Simulation summary

DFT (r2SCAN) run on KIrS2 (R-3m) (remark: without LO-TO splitting) finished: top zone-centre optical mode = 347 cm-1
hybrid DFT (HSE06) run on tin fluoride SnF3 (R-3) finished: calculated band gap Eg = 4.5 eV
DFT (PBEsol) run on zirconium nickel arsenide Zr2NiAs2 (P-6m2) finished: magnetization M = 0.0 μB/atom
DFT (r2SCAN) run on rubidium lithium oxide RbLiO (P4/nmm) finished: formation energy from the elements = -1.4 eV/atom
r2SCAN+rVV10 run on Zr2Pb2AsS2 (R-3m) finished: volume per atom = 25 Å^3/atom
r2SCAN+rVV10 run on Ba8(BrO3)(O2)2Br11 (Cm) finished: formation energy from the elements = -2.2 eV/atom
r2SCAN+rVV10 run on intermetallic HgCd2 (I4/mmm) finished: volume per atom = 22 Å^3/atom
DFT (r2SCAN) run on cubic Laves phase YRh2 finished: mass density = 9.28 g cm⁻³, decomposition energy ΔEd (compound minus competing phases) = -83 meV/atom, E_coh = 5.77 eV/atom, density of states at the Fermi level = 0.48 per eV per atom